Calculated properties

formula  symmetry  case  theory  remark  surface energy [J/m2]
Hf5ZrN6  C2/m  (100) surface, 9.7 Å film  PET-OMAD-S (machine-learned potential)  -  2.82
(100) Te2Se surface  C2, monoclinic  18.0 Å thick  r²SCAN  doubtful: it includes the strain energy of another functional's geometry  0.07
θ-TaN  P-6m2  (11-20) surface, 8.8 Å film  PW91  doubtful: it includes the strain energy of another functional's geometry  3.30
(110) SrCaPBr surface  P4/mmm, tetragonal  9.2 Å thick  SevenNet-l3i5 (machine-learned potential)  -  0.29
K2S  Fm-3m  (111) surface, 17.2 Å film  CHGNet 0.3.0 (machine-learned potential)  -  0.10
(11-20) ordered Hf0.5Ti0.5N surface  P-6m2, hexagonal  9.1 Å thick  GGA-PBEsol  -  2.92
(110) L10 NiCu surface  -  14.0 Å thick  DFT-LDA  doubtful: it includes the strain energy of another functional's geometry  2.53
(10-10) MgAl surface  R-3m, rhombohedral  10.5 Å thick  GGA-PBEsol  -  0.87